Computed values

At the rev-vdW-DF2 level, MoCpN(CO) adsorbed on Mo(110) precovered with 10.7 O per nm² (supercell area of 1.12 nm²) (remark: the layer rearranges into a higher form than its reference, and a lower one may exist; the layer has a lower arrangement that the search missed) shows a C-O bond length within the adsorbate of 1.32 Å and a Mo-N bond length within the adsorbate of 1.91 Å.
According to rev-vdW-DF2, RhCp(CO)2 adsorbed on Rh(211) precovered with 7.9 NH per nm² (1.78 nm² cell) (remark: an adsorbate's ring lies on the surface, and has nearly left its metal) has a C-O bond length within the adsorbate of 1.19 Å.